Computed values

Re₈Hg₃Se₁₆(001) (space group P1̄, No. 2); r²SCAN+rVV10; surface formation energy: 0.18 J/m2